Computed values

| Formula | Space group | System | Method | Configurational energy relative to the ordered R32 structure containing 100% unlike pairs [meV/atom] |
|---|---|---|---|---|
| yttrium gallium aluminum oxide YGaAl2O6 | R32 | R32 order with 0% unlike pairs | DFT (PBE) | -60.11 |